Task: estimate the rev-vdW-DF2 result for the band of the umbrella of CH3 bonded to C (one mode per cell) at the reacting site before the step Et* + H* → C2H6 (earlier: C2H6 dissociates at a bond to H) on bare Ru(0001) (1.0 nm² cell) (remark: not checked against measurements).
Answer: absolute IR intensity A per cell (E-field perpendicular to the surface) 0.4 km/mol

Q: What does r²SCAN+rVV10 give for the band of the umbrella of CH3 bonded to Si (2 modes per cell) at the reacting site after the step O-H* + SiMe2(NMe2)2 → O-SiMe2(NMe2)* + HNMe2 on hydroxyl-terminated α-Al$_2$O$_3$(0001) (15.3 μ-OH/nm²) (1.4 nm² cell) (remark: not checked against measurements; the product may have lower forms)?
A: The absolute IR intensity A per cell (E-field perpendicular to the surface) is 19 km/mol.

Q: What does GGA-PBEsol give for the band of the rock of BH2 bonded to Ge and Si (mixed with the twist of BH2 bonded to Ge and Si; one mode per cell) at the reacting site after the step B2H6(g) → BH3* + BH3(g) (at the two atoms of one dimer (bare Si and bare Ge)) on otherwise H-covered Si(001)-2×1 (2.4 nm² cell) (remark: not checked against measurements; the product may have lower forms)?
A: The absolute IR intensity A per cell (E-field perpendicular to the surface) is 0.0 km/mol.

Q: What does r²SCAN+rVV10 give for the band of the bend of OH bonded to Hf (mixed with the Hf-O stretch of OH bonded to Hf; bend of OH bonded to Hf and Si; one mode per cell) at the reacting site after the step Hf-O-H* + SiCl4 → Hf-O-SiCl3* + HCl (earlier: HfCl4 binds at O-H and loses Cl as HCl, then H2O replaces the grafted group's Cl with OH, releasing HCl (three times)) on α-cristobalite SiO2(101) with 4.9 single silanols per nm² (1.6 nm² cell) (remark: not checked against measurements; the product may have lower forms; less sure, as it couples to atoms that were held)?
A: The absolute IR intensity A per cell (E-field perpendicular to the surface) is 15 km/mol.